{"formula": "manganese(IV) oxide (MnO₂)", "sg": "C2/m", "xc": "PBE", "formation energy per atom [eV/atom]": -1.7, "measured": "MnO2 (phase not stated): formation enthalpy -1.8 eV/atom (298 K, crystalline)"}
{"formula": "NaB2CN", "sg": "Pmc21", "xc": "r²SCAN", "formation energy per atom [eV/atom]": -0.7}